formula & space group & method & result & measured \\
\hline
RbLuTe2 & P63/mmc & r²SCAN shifted to the HSE06 gap+SOC & refractive index at long wavelengths 2.48; electronic permittivity 6.14; refractive index at 589 nm 2.75; birefringence at long wavelengths 0.135; birefringence at 589 nm 0.237; onset of direct absorption at 1 per μm 2.76 eV & - \\
ordered RbI0.75Cl0.25 & Cmmm & r²SCAN+rVV10 shifted to the HSE06 gap & refractive index at long wavelengths 1.67; electronic permittivity 2.78; refractive index at 589 nm 1.70; birefringence at long wavelengths 0.003; birefringence at 589 nm 0.004; Abbe number 30 & - \\
CsMnAs & P4/nmm & r²SCAN+rVV10 shifted to the HSE06 gap & refractive index at long wavelengths 2.75; electronic permittivity 7.58; refractive index at 589 nm 3.28; birefringence at long wavelengths 0.199; birefringence at 589 nm 0.361; onset of direct absorption at 1 per μm 1.79 eV & - \\
barylite-1O (BaBe2Si2O7) & - & r²SCAN shifted to the HSE06 gap & refractive index at long wavelengths 1.68; electronic permittivity 2.81; refractive index at 589 nm 1.69; birefringence at long wavelengths 0.013; birefringence at 589 nm 0.014; Abbe number 78 & BaBe2Si2O7 (barylite): size of the birefringence = 0.013 (single crystal); BaBe2Si2O7 (barylite, orthorhombic): refractive index = 1.7 (at 589 nm, single value) \\
Na2BaPbBr6 & R3 & r²SCAN shifted to the HSE06 gap+SOC & refractive index at long wavelengths 1.88; electronic permittivity 3.53; refractive index at 589 nm 1.95; birefringence at long wavelengths 0.029; birefringence at 589 nm 0.034; Abbe number 17 & - \\
Na3PdCr2Se6 & C2/m & r²SCAN shifted to the HSE06 gap & refractive index at long wavelengths 3.23; electronic permittivity 10.4; refractive index at 589 nm 3.43; birefringence at long wavelengths 0.641; birefringence at 589 nm 1.065; onset of direct absorption at 1 per μm 0.85 eV & - \\
CsNbMoO6 & P3 & r²SCAN shifted to the HSE06 gap & refractive index at long wavelengths 1.96; electronic permittivity 3.86; refractive index at 589 nm 2.02; birefringence at long wavelengths 0.208; birefringence at 589 nm 0.236; Abbe number 23 & - \\
Ho3(SeO3)4F & P63mc & r²SCAN shifted to the HSE06 gap & refractive index at long wavelengths 1.78; electronic permittivity 3.16; refractive index at 589 nm 1.80; birefringence at long wavelengths 0.006; birefringence at 589 nm 0.008; Abbe number 44 & - \\
Rb2H2Cl3F & Fmm2 & r²SCAN shifted to the HSE06 gap & refractive index at long wavelengths 1.54; electronic permittivity 2.39; refractive index at 589 nm 1.56; birefringence at long wavelengths 0.104; birefringence at 589 nm 0.111; Abbe number 51 & - \\
Ag5PSe4Cl2 & Amm2 & r²SCAN shifted to the HSE06 gap & refractive index at long wavelengths 2.52; electronic permittivity 6.37; refractive index at 589 nm 2.80; birefringence at long wavelengths 0.079; birefringence at 589 nm 0.181; onset of direct absorption at 1 per μm 2.27 eV & - \\
CrAlP & I4mm & r²SCAN shifted to the HSE06 gap & refractive index at long wavelengths 4.82; electronic permittivity 23.2; refractive index at 589 nm 5.52; birefringence at long wavelengths 0.199; birefringence at 589 nm 0.284; onset of direct absorption at 1 per μm 1.00 eV & - \\
Ge2MoO6 & C2/c & r²SCAN+U shifted to the HSE06 gap & refractive index at long wavelengths 1.95; electronic permittivity 3.79; refractive index at 589 nm 2.07; birefringence at long wavelengths 0.132; birefringence at 589 nm 0.244; onset of direct absorption at 1 per μm 2.06 eV & - \\